Computed values

We ran DFT-PBEsol on orthorhombic CoTe$_{3}$Y$_{4}$ (Cmmm) and found that its density of states within about 0.2 eV of the Fermi level is 0.726 states/eV per atom.
When triclinic C$_{12}$H$_{12}$Br$_{4}$CuN$_{2}$ (P$\bar{1}$) (at a pressure of 8 GPa) is calculated with HSE06+D3(BJ) (remark: doubtful: the cell isn't fully relaxed), the calculated band gap is 0.00 eV.
We ran BEEF-vdW on triclinic S$_{2}$SeTe$_{3}$Zn$_{6}$ (P1) (at a pressure of 2 GPa) and found that its mean electron mass is 0.12 m_e.
When Cu2As2O7 (C2/m) (+1.6% uniaxial strain along [001], other dimensions held) is calculated with DFT (LDA) (remark: doubtful: the run may have ended in a false, metastable or unconverged electronic or spin state), the density of states within about 0.4 eV of the Fermi level is 0.399 states/eV per atom and the largest spin moment on one atom is 0.002 μB.
When triclinic C$_{8}$H$_{6}$I$_{4}$ (P$\bar{1}$) is calculated with HSE06+BSE, the binding energy of the lowest direct exciton is 0.781 eV, the energy of the lowest bright exciton is 2.682 eV and the refractive index at 589 nm with excitons is 2.332.
We ran DFT-r2SCAN on triclinic Ag$_{2}$Cu$_{2}$Ir$_{2}$Ni (P1) (Cm site ordering, fraction of unlike pairs = 82%) and found that its lattice constant a is 3.923 Å, its lattice constant b is 4.579 Å, its lattice constant c is 6.076 Å, its density is 13.54 g/cm³ and its mean distance to the nearest neighbour is 2.593 Å.
When trigonal HfPtSnTe$_{6}$ (P3m1) is calculated with SevenNet-0 (machine-learned potential) (remark: doubtful: it includes the strain energy of another functional's geometry), the energy of formation is -0.46 eV/atom.
We ran DFT-r2SCAN on dolomite C$_{2}$CaMgO$_{6}$ and found that its static permittivity is 7.5. Experimentally, it has a static permittivity of 6.8 (dolomite, mean value for natural mineral).
When antifluorite Cl$_{6}$K$_{2}$Sn is calculated with DFT-PBEsol, the shear modulus (Hill average) is 7.78 GPa, the Young's modulus (Hill average) is 19.97 GPa, the elastic constant C11 is 22.66 GPa, the elastic constant C12 is 11.75 GPa and the elastic constant C44 is 9.86 GPa.
We ran DFT-HSE06 on triclinic Au$_{2}$Nb$_{3}$V (P1) and found that its density of states within about 0.4 eV of the Fermi level is 0.520 states/eV per atom.
When tetragonal PuSe$_{2}$ (P4/nmm) (biaxially strained by +1.5% in the (001) plane) is calculated with MACE-MPA-0 (machine-learned potential), the volume is 23.5 Å³/atom.
We ran DFT-r2SCAN on cubic Ta$_{3}$Zr (Fm$\bar{3}$m) (constrained to the TiTa$_{3}$ lattice) and found that its density of states within about 0.2 eV of the Fermi level is 1.371 states/eV per atom, its mean Fermi velocity is 5.161 10⁵ m/s, its shear modulus (Hill average) is 51.89 GPa, its Young's modulus (Hill average) is 143.9 GPa, its elastic constant C11 is 266.2 GPa and its elastic constant C12 is 183.3 GPa.
We ran MACE-MPA-0 (machine-learned potential) on rhombohedral Al$_{5}$AsGa$_{3}$N$_{7}$ (R3m) and found that its elastic constant C44 is 62.82 GPa, its Poisson's ratio (Hill average) is 0.291, its longitudinal speed of sound in a polycrystal is 7.601 km/s, its transverse speed of sound in a polycrystal is 4.127 km/s and its elastic Debye temperature is 595.0 K.
We ran DFT (LDA) on hexagonal I$_{3}$Mn (P6$_{3}$/mcm) and found that its largest spin moment on one atom is 3.625 μB.
We ran DFT-PBEsol on tetragonal Au$_{3}$SbSr$_{4}$ (I4/mmm) and found that its elastic constant C33 is 72.80 GPa, its elastic constant C44 is 21.80 GPa, its Poisson's ratio (Hill average) is 0.288, its longitudinal speed of sound in a polycrystal is 3.040 km/s, its transverse speed of sound in a polycrystal is 1.659 km/s and its elastic Debye temperature is 181.5 K.
We ran DFT-r2SCAN on orthorhombic GaNi$_{3}$Pt$_{2}$ (Cmmm) and found that its energy of formation is -0.29 eV/atom.
When orthorhombic Co$_{4}$Ni$_{3}$Pt (Pmm2) (biaxially strained by +1% in the (010) plane) is calculated with PBEsol+DMFT, the calculated band gap is 0.00 eV.
We ran GW (G₀W₀@r²SCAN) on triclinic C$_{22}$H$_{10}$Cl$_{4}$N$_{2}$ (P$\bar{1}$) and found that its calculated smallest direct gap is 3.385 eV.
We ran DFT (LDA) on Mg3Cd2ZnSe6 (P3m1) and found that its energy of formation is -0.90 eV/atom.
We ran DFT-HSE06 on rhombohedral Al$_{4}$C$_{3}$ (R$\bar{3}$m) (sheared by +1.12% between the [0001] and [11$\bar{2}$0] axes) and found that its mean distance to the nearest neighbour is 1.959 Å, its shortest distance from C to its first shell of neighbours is 1.913 Å and its longest distance from C to its first shell of neighbours is 2.172 Å.
We ran DFT-r2SCAN on orthorhombic GaRhSc (Pnma) and found that its density is 7.112 g/cm³, its mean distance to the nearest neighbour is 2.589 Å, its lattice constant a is 6.652 Å, its lattice constant b is 4.325 Å, its lattice constant c is 7.064 Å and its mean distance from the Ga site to its 4 nearest neighbours is 2.494 Å.
When trigonal Mg$_{3}$S$_{2}$Se$_{2}$Zn (P3m1) (constrained to the Cd$_{3}$ZnS$_{2}$Se$_{2}$ lattice) is calculated with LAK, the calculated smallest direct gap is 2.486 eV.
We ran TASK on tetragonal Hg$_{3}$Mg$_{2}$Te$_{5}$ (I$\bar{4}$m2) (biaxially strained by +0.8% in the (001) plane) and found that its calculated band gap is 1.06 eV.
When CoNi12Cu3 (P4/mmm) is calculated with DFT (LDA), the net moment is 0.49 μB/atom.